DFT results

Task: estimate the DFT (r2SCAN) result for the Sc6AsS5 (0 1 0) surface (C2/m, #12) (terminated by Sc2S2 over Sc2AsS).
Answer: surface formation energy 1.09 J/m²

Q: What does r2SCAN with HSE06 band edges give for a substitutional P impurity at the Si site in AgGaSiS4 (I-4, #82) (remark: further charges may be stable)?
A: The transition level ε(+/−) measured from the VBM is 2.23 eV and the transition level ε(+/−) measured down from the CBM is 1.32 eV.